Computed values

PBEsol run on matlockite-type BaFI(100), 4.6 Å slab finished: electron affinity = 2.3 eV
rMS-RPBEl run on tetragonal Mg5LaY2 (I4/mmm, no. 139) finished: density of states within about 0.4 eV of the Fermi level = 0.752 states/eV per atom
TASK run on tetragonal CrIr(110) (P4/mmm, no. 123), 9.3 Å slab (remark: doubtful: the run may have ended in a false, metastable or unconverged electronic or spin state) finished: spin polarisation near the Fermi level = 55.90 %, largest spin moment on one atom = 3.711 μB
r2SCAN run on trigonal Nb5WC3N3 (P3m1, no. 156), oxygen atom occupying a nitrogen lattice site (O(N)) (site 2 of 3), 1/12 substitution finished: density of states within about 0.4 eV of the Fermi level = 0.339 states/eV per atom
r²SCAN+SOC run on ZnPb3Se4 (Pm-3m) (remark: doubtful: the cell and its end members may not have kept one structure) finished: energy of mixing from PbSe and ZnSe in the Fm-3m structure = 118.7 meV/atom
HSE06 run on tetragonal MgRu2Ge2 (I4/mmm, no. 139), osmium atom occupying a ruthenium lattice site (Os(Ru)), 1/10 substitution (remark: doubtful: it includes the strain energy of another functional's geometry) finished: substitution energy = 0.9 eV
PBEsol run on tetragonal BaMgAg2In(100) (I-4m2, no. 119), 4.5 Å slab (remark: doubtful) finished: density of states within about 0.2 eV of the Fermi level = 0.507 states/eV per atom
r²SCAN+SOC run on tetragonal CaNi4AsP2 (P4/mmm, no. 123), neutral antisite arsenic on the phosphorus sublattice (As(P)), 32-atom supercell, elemental reference states (remark: doubtful: it includes the strain energy of another functional's geometry) finished: defect formation energy = 0.6 eV